r2SCAN+rVV10 predicts that MoCl5 adsorbed on a full inhibitor layer of acetic acid (bound by AcOH + OH* → C2H3O2* + H2O; 3.4 per nm²), less one molecule per cell, on amorphous WO₃ with 4.1 OH/nm² (model of the native oxide on W) (slab cell with a surface area of 1.46 nm²) (remark: one patch of a glass that a learned potential made) has a shortest molybdenum–oxygen distance, from the molecule to an inhibitor of 2.11 angstrom, a vertical distance of the precursor's Mo above the undisturbed layer's highest heavy atom of 1.1 angstrom and a net QTAIM (Bader) charge of the adsorbed species of -0.10 e.